Computed values

Q: What does GGA-PBE give for Pb2TiSnO6 [Pmm2]?
A: The direction-averaged hole mass m_h (harmonic mean) is 0.571 m_e.

Task: estimate the rSCAN result for ordered Hg0.5Zn0.5S [P3m1, No. 156].
Answer: direction-averaged hole mass m_h (harmonic mean) 0.311 m_e